Calculated properties

compound	system	theory	remark	Gibbs energy barrier at 25 °C (largest rise from the reactants or any minimum reached first) [kJ/mol]	log10 of the Eyring rate per bond in s⁻¹ (25 °C, 1 mol/L of etchant)
aqueous cleavage of the Si-Si bond of SiH2(OH)-SiH2BH3⁻ (a cluster model of boron-doped silicon) by HF2⁻	3 further explicit waters, etchant at 1 mol/L, associative path	LC-ωPBE-D3(BJ)/SMD//B3LYP-D4	this method missed its lab check; continuum solvation is poor at so high a charge	145.3	-12.7